Simulation summary

tetragonal BaSrTi2O6 (100) [perovskite (110)]/cubic CdTe (110) heterojunction | r2SCAN+rVV10 with HSE06 band edges | valence band step from CdTe to BaSrTi2O6 -2.29 eV | conduction band step from CdTe to BaSrTi2O6 -0.28 eV